First-principles data

PBEsol run on ZrTiTa2N4 (Pmm2), +2% biaxial strain in the (001) plane finished: density of states within about 0.2 eV of the Fermi level = 0.354 states/eV per atom, energy relative to the unstrained cell = 16.35 meV/atom, mean in-plane stress, positive in tension = 12.37 GPa
LDA run on monoclinic In2Ga4SeS5 (Cm, monoclinic) (remark: doubtful: it includes the strain energy of another functional's geometry) finished: formation energy = -0.6 eV/atom
PBEsol run on Ga4P3N (Pm-3m), on the lattice of Ga4As3N finished: bulk modulus = 62 GPa
EAM (force field) run on tetragonal Pd2Pt2Al (I4/mmm, tetragonal), +2% uniaxial deformation along [100] finished: volume = 15 Å³/atom
TM run on cubic SrNbO3, +1.6% equibiaxial strain in (111) finished: density of states within about 0.2 eV of the Fermi level = 0.252 states/eV per atom, energy relative to the unstrained cell = 5.065 meV/atom, mean in-plane stress, positive in tension = 4.021 GPa
r²SCAN run on monoclinic Zr2V2B3 (C2/m, monoclinic) finished: lattice constant a = 10.87 Å, lattice constant b = 3.369 Å, lattice constant c = 5.441 Å, density = 5.483 g/cm³, mean distance to the nearest neighbour = 2.183 Å, β of the conventional cell = 105.7 °
HSE06 run on monoclinic SnPb7Se4Te4 (Pm, monoclinic), -2.4% (010) biaxial strain, out-of-plane dimension fixed finished: calculated smallest direct gap = 0.519 eV
HSE06 run on BaCoO2 (Cmme), -0.75% biaxial strain in the (010) plane (remark: doubtful: the cells may be in different spin or electronic states, so their differences needn't come from the stated change) finished: largest spin moment on one atom = 2.611 μB
PBEsol run on orthorhombic Mg8SeTe7 (Fmm2, orthorhombic), +1.5% (100) biaxial strain, out-of-plane dimension fixed finished: calculated smallest direct gap = 2.059 eV
r²SCAN run on hexagonal W3Co2Al3 (P-62m, hexagonal), -1.2% equibiaxial strain in (11-20) finished: density of states within about 0.2 eV of the Fermi level = 0.601 states/eV per atom, energy relative to the unstrained cell = 3.562 meV/atom, mean in-plane stress, positive in tension = -3.087 GPa
r2SCAN+D3(BJ) run on monoclinic C5H4N2O2 (P2_1/m, monoclinic) finished: calculated band gap = 3.1 eV
BEEF-vdW run on monoclinic NiPd2Sn4 (Cm, monoclinic) (remark: doubtful: it includes the strain energy of another functional's geometry) finished: formation energy = -0.3 eV/atom
HSE06 run on tetragonal MgAg2ZrSe4 (I-4, tetragonal), keeping the MgAg2TiSe4 lattice finished: elastic Debye temperature = 138.9 K
vdW-DF2 run on tetragonal Ag2MnSiS4 (I-42m, tetragonal), moments aligned ↑↑↓ finished: net magnetic moment = 0.2 μB/atom
PET-OMAD-S (machine-learned potential) run on cubic W3Pt (Pm-3n, cubic), +1% equibiaxial strain in (001) finished: volume = 16 Å³/atom
PBEsol run on BaCuZn2 (Cmcm), -0.75% uniaxial strain along [100] finished: volume = 22 Å³/atom
PBEsol run on orthorhombic MgCdZn2O4 (Pmm2, orthorhombic) (remark: doubtful) finished: hole mass (harmonic mean over directions) = 0.530 m_e
SevenNet-l3i5 (machine-learned potential) run on trigonal Mn3Pb3Se5Te (P3m1, trigonal) (remark: without LO-TO splitting) finished: highest zone-center phonon frequency = 176 cm-1
r2SCAN+rVV10 run on L12 Mn3Ge (Pm-3m, cubic) finished: calculated band gap = 0.0 eV; vs measured: Mn3Ge (phase not stated): band gap 0 eV (a metal, no gap)
PBEsol run on hexagonal InCuAl2O4 (P-6m2, hexagonal) finished: lowest optical phonon at the zone centre (negative if imaginary) = 58.21 cm⁻¹
TM run on cubic ZnNbF6 (Fm-3m, cubic) (remark: doubtful: the average over energy may be far from the value at the Fermi level itself, and can even change the other way) finished: density of states within about 0.2 eV of the Fermi level = 1.837 states/eV per atom
MACE-MPA-0 (machine-learned potential) run on RuCo4Ni (P3m1) finished: volume = 12 Å³/atom
r²SCAN run on orthorhombic W2Mo3Ni (Pmmm, orthorhombic) finished: density of states within about 0.2 eV of the Fermi level = 0.992 states/eV per atom
r²SCAN run on trigonal In5GaP6 (P3m1, trigonal) finished: lattice constant a = 4.113 Å, lattice constant c = 20.33 Å, density = 4.626 g/cm³, mean distance to the nearest neighbour = 2.504 Å, shortest distance from P to its first shell of neighbours = 2.373 Å, longest distance from P to its first shell of neighbours = 2.569 Å